r2SCAN with HSE06 band edges gives interstitial copper in Rb4Mg3H10 (space group Cmce) (chemical potentials set by the host's decomposition products) (remark: further charges may be stable) a formation energy (E_F = E_g/2) of 1.50 eV.
HSE06 predicts that a (100)-oriented Ba2BiAlS5 surface (space group Cmc21) (terminated by Ba2BiAlS5 over Ba2BiAlS5, from the bulk band edges) has an ionization potential of 5.25 eV.
r2SCAN with HSE06 band edges gives iron on the gallium site in GaPSeS3 (space group P1) (remark: further charges may be stable) an unpaired-electron count n_unp at a net charge of +1 of 4, an unpaired-electron count n_unp at a net charge of 0 of 5 and an unpaired-electron count n_unp at a net charge of -1 of 4.
HSE06 gives O on P's site in Ga7AlP8 (space group F-43m) (site 16e at 0.38 0.38 0.38) a trap level E_t − E_v (+1/0) of 1.25 eV, a trap depth E_c − E_t (+1/0) of 1.02 eV, a trap level E_t − E_v (0/−1) of 1.53 eV and a trap depth E_c − E_t (0/−1) of 0.74 eV.
r2SCAN with HSE06 band edges gives Al on Sn's site in SrSnO3 (space group Imma) (remark: further charges may be stable; The perfect crystal gains by a distortion that a defect or a carrier set off in another calculation, so it is probably unstable at 0 K, and these numbers are for the undistorted form) an unpaired-electron count n_unp at a net charge of +2 of 1, an unpaired-electron count n_unp at a net charge of 0 of 1 and an unpaired-electron count n_unp at a net charge of -1 of 0.00.
HSE06 gives a (10-10)-oriented 2H-CuAlO2 surface (space group P63/mmc) (terminated by CuO2 over 2 Al, from the bulk band edges) an ionization potential of 6.00 eV.
HSE06 predicts that carbon on the arsenic site adjacent to beryllium on the aluminum site in AlAs (remark: Be_Al–C_As(0) may not be converged) has a defect magnetic moment μ in the q = 0 state of 0 μ_B.
r2SCAN+rVV10 gives a (10-11)-oriented YI3 surface (space group R-3) (terminated by I over I and Y, from the bulk band edges) an EA of 4.04 eV.